We ran PET-OMat-S (machine-learned potential) on NiAs-type NbS (P63/mmc) and found that its relative energy E_rel (reference: P6̄m2 structure) is 334.4 meV per atom.
When h-boron nitride (P6₃/mmc) is calculated with r2SCAN+rVV10, the relative energy E_rel (reference: P6̄m2 structure) is 2.74 meV per atom.
When TiNbN2 (P4/mmm) is calculated with WC (remark: doubtful: it includes the strain energy of another functional's geometry), the relative energy E_rel (reference: P6̄m2 structure) is -84.21 meV per atom.
We ran DFT (PBE) on NiFe (R-3m) (remark: doubtful: it includes the strain energy of another functional's geometry) and found that its relative energy E_rel (reference: P6̄m2 structure) is -2.72 meV per atom.